DFT results

| crystal | space group | method | net spin moment [μB per atom] |
|---|---|---|---|
| Be₂Lu₂SiO₇ | P4̄2₁m | r2SCAN | 0.00 |